DFT results

Pt2Se3TaTe3 (space group P3m1, trigonal) by rev-vdW-DF2 -> formation energy -0.4 eV per atom
Cd3S2Se (space group P63mc, hexagonal) by DFT (LDA) (remark: doubtful: it includes the strain energy of another functional's geometry) -> formation energy -0.6 eV per atom